- CrIr5 (P4/mmm), (110) surface, 5.7 Å film: EV93 work function 4.55 eV
- FeIr2W (100) surface (No. 139), 5.7 Å film: r2SCAN work function 4.98 eV
- Ni7Zn3 (C2/m), (010) surface, 7.2 Å film: PBEsol work function 4.85 eV
- Al2NiRh (110) surface (No. 225), 16.6 Å film: PBEsol work function 4.91 eV
- Ge2SbTe4 (110) surface (No. 12), 11.6 Å film: r2SCAN work function 4.62 eV
- Au4Ti (101) surface (No. 87), 6.7 Å film: r2SCAN work function 5.00 eV
- In2Zr (001) surface (No. 141), 20.3 Å film: PBEsol work function 3.88 eV
- Ir3Co4Pt (P4mm), (110) surface, 3.7 Å film: r2SCAN work function 5.18 eV
- CoNiPd (100) surface (No. 12), 15.9 Å film: r2SCAN work function 4.59 eV
- Bi2Ir (001) surface (No. 12), 11.4 Å film: HSE06 work function 3.95 eV
- AlCoRuTi (110) surface (No. 216), 10.4 Å film: MVS work function 4.43 eV
- Co2Ge2Lu (100) surface (No. 139), 7.7 Å film: PBEsol work function 4.37 eV
- Al12Cr (001) surface (No. 204), 3.7 Å film: LDA work function 3.96 eV
- CuGaGe (110) surface (No. 216), 8.2 Å film: LDA work function 4.68 eV
- AlV3 (110) surface (No. 123), 4.3 Å film: HSE06 work function 4.83 eV
- Pd8Zn2As (Immm), (001) surface, 19.7 Å film: PBEsol work function 5.04 eV
- AsBiLaNi2 (100) surface (No. 129), 8.8 Å film: r2SCAN (remark: doubtful: the cells may differ in a second way, such as a distortion that only some of them made, so their differences needn't come from the stated change) work function 3.95 eV
- AlIn8, (100) slab, about 10 Å thick, with Ga for the outermost In: GAM work function 3.79 eV
- Pd4Sc5Zn (110) surface (No. 123), 9.2 Å film: BEEF-vdW work function 3.75 eV
- AuCuNi2 (110) surface (No. 99), 7.7 Å film: optB86b-vdW work function 5.19 eV
- Cu4Pd5W (101) surface (No. 123), 11.0 Å film: r2SCAN work function 4.63 eV
- MnIr3 (Pm-3m), (111) surface, 4.4 Å film: r2SCAN+rVV10 work function 4.94 eV
- AgAlZr (11-20) surface (No. 194), 6.8 Å film: r2SCAN work function 4.44 eV
- Pt2Ru (001) surface (No. 139), 5.8 Å film: r2SCAN work function 5.46 eV